Q: What does DFT (r2SCAN) give for the point defect N_{O} in A-type La2O3 (Wyckoff 1a site, coordinated by 6 La and 6 O, mean neighbour distance 2.94 Å) (remark: the spin is unsure; this charge state isn't settled)?
A: The local moment on the N atom (charge +3, in its PAW sphere) is 0.88 μB, the local moment on the N atom (charge +2, in its PAW sphere) is 0.48 μB and the local moment on the N atom (charge 0, in its PAW sphere) is 0.55 μB.

Task: estimate the DFT (r2SCAN) result for interstitial N in monoclinic HfO2 [P21/c] (remark: the spin is unsure; a lower state may be missing).
Answer: local moment on the N atom (charge 0, in its PAW sphere) 0.49 μB

Q: What does DFT (r2SCAN) give for the point defect N_{O} in wurtzite BeO [P6_3mc] (remark: the spin is unsure)?
A: The local moment on the N atom (charge +4, in its PAW sphere) is 0.49 μB, the local moment on the N atom (charge +3, in its PAW sphere) is 1.00 μB, the local moment on the N atom (charge +2, in its PAW sphere) is 0.57 μB, the local moment on the N atom (charge +1, in its PAW sphere) is 1.05 μB and the local moment on the N atom (charge 0, in its PAW sphere) is 0.50 μB.

Q: What does DFT (r2SCAN) give for the point defect N_{F} in α-CaF2 (remark: the spin is unsure)?
A: The local moment on the N atom (charge +3, in its PAW sphere) is 0.60 μB, the local moment on the N atom (charge +1, in its PAW sphere) is 0.60 μB, the local moment on the N atom (charge 0, in its PAW sphere) is 1.18 μB and the local moment on the N atom (charge -1, in its PAW sphere) is 0.56 μB.

Q: What does DFT (r2SCAN) give for the point defect N_{F} in trigonal FOY (remark: the spin is unsure)?
A: The local moment on the N atom (charge +3, in its PAW sphere) is 0.45 μB, the local moment on the N atom (charge +2, in its PAW sphere) is 0.90 μB, the local moment on the N atom (charge +1, in its PAW sphere) is 0.50 μB and the local moment on the N atom (charge -1, in its PAW sphere) is 0.54 μB.